Calculated properties

Within r²SCAN+rVV10, FeSb₂Y₆ [No. 189] is found to have a G-modulus of 33 GPa and a Young's modulus E of 84 GPa.

chalcopyrite AgGaSe₂ [No. 122] was studied in r2SCAN meta-GGA, where its G-modulus equals 17 GPa and its Young's modulus E equals 47 GPa.

Within r2SCAN meta-GGA, Hf₂N₃Y [No. 164] is found to have a G-modulus of 169 GPa and a Young's modulus E of 412 GPa.

wurtz-stannite Cu₂S₄SiZn was studied in r²SCAN+rVV10, where its G-modulus equals 38 GPa and its Young's modulus E equals 100 GPa.

Sr2PtN2 [I4/mmm] was studied in r2SCAN meta-GGA, where its G-modulus equals 43 GPa and its Young's modulus E equals 109 GPa.

Within r²SCAN+rVV10, Nb₃Sb₂Te₅ [No. 217] is found to have a G-modulus of 73 GPa and a Young's modulus E of 176 GPa.

Within r²SCAN+U+rVV10, InMoO₃ [No. 11] is found to have a G-modulus of 34 GPa and a Young's modulus E of 90 GPa.

Within r2SCAN meta-GGA, HfN₂Zr₂ [No. 164] is found to have a G-modulus of 61 GPa and a Young's modulus E of 167 GPa.

Within r2SCAN meta-GGA, AlCa₂Pd₃ [No. 166] is found to have a G-modulus of 37 GPa and a Young's modulus E of 99 GPa.

AlCo₂O₄ [No. 74] was studied in r2SCAN meta-GGA, where its G-modulus equals 94 GPa and its Young's modulus E equals 246 GPa.

AlHgSbTe [No. 160] was studied in r²SCAN+rVV10, where its G-modulus equals 22 GPa and its Young's modulus E equals 57 GPa.

Within r2SCAN meta-GGA, AgMgTb [No. 189] is found to have a G-modulus of 20 GPa and a Young's modulus E of 54 GPa.

Within r2SCAN meta-GGA, BaCuO₂ [No. 63] is found to have a G-modulus of 32 GPa and a Young's modulus E of 85 GPa.

KCu2NbS4 [Ama2] was studied in r2SCAN meta-GGA, where its G-modulus equals 11 GPa and its Young's modulus E equals 29 GPa.

Within r2SCAN meta-GGA, Sc2TlC [P63/mmc] is found to have a G-modulus of 59 GPa and a Young's modulus E of 146 GPa.

B₂Co₂Ta [No. 12] was studied in r2SCAN meta-GGA, where its G-modulus equals 114 GPa and its Young's modulus E equals 295 GPa.